Simulation summary

PBE predicts that Mn2Fe3Ge2 (R3m, No. 160) has an energy of formation of -0.06 eV/atom.
HSE06 gives NaNi2CoO6 (C2/m, No. 12) a calculated band gap of 2.32 eV.
r2SCAN gives TmIr4Ga2B (P2/m) a volume of 14.1 Å³/atom.
r2SCAN gives YbMnSi (Pnma, No. 62) an energy of formation of -0.57 eV/atom.
PBE predicts that YCo2B5C (Imm2, No. 44) has a density of 5.74 g/cm³, a cohesive energy of 6.26 eV/atom and a states at Fermi level of 0.40 per eV per atom.
PBE gives NaOH (Pna21, No. 33) a density of 1.88 g/cm³, an energy above competing phases of 2 meV/atom and a cohesive energy of 3.48 eV/atom. Experiment gives NaOH (Cmcm) a density of 2.03 g/cm³ and a cohesive energy of 999.75 kJ/mol (enthalpy of atomisation at 298.15 K).
r2SCAN+rVV10 gives TlAgTe2 (I-42d) a density of 6.82 g/cm³, an energy above competing phases of 70 meV/atom and a cohesive energy of 2.75 eV/atom.
r2SCAN+U gives LiNi2CrO4 (P-1) a volume of 8.9 Å³/atom.
r2SCAN+rVV10 gives (NH4)2(I2)I2 (C2/m) a calculated band gap of 2.00 eV.
r2SCAN gives FeAl (P6/mmm, No. 191) a net moment of 0.00 μB/atom.
HSEsol gives InAl2P3 (Cmc21, No. 36) a net moment of 0.00 μB/atom.
r2SCAN gives Y2NiIr (Amm2) a net moment of 0.00 μB/atom.
r2SCAN+U predicts that NaCrTiO4 (P21/m, No. 11) has a volume of 12.1 Å³/atom.
r2SCAN predicts that SrCo2As2 (I4/mmm, No. 139) has a volume of 18.2 Å³/atom.
a learned potential, which relaxed it where DFT didn't gives TiMn2Ru3As3 (Amm2) a volume, as a learned potential alone relaxes it of 14.75 Å³ per atom, a formation energy, as a learned potential alone relaxes it of -0.473 eV per atom and an energy above rivals, as a learned potential alone relaxes it of 23 meV per atom.
HSE06 predicts that Ba2CdWO6 (R-3, No. 148) has a volume of 14.6 Å³/atom.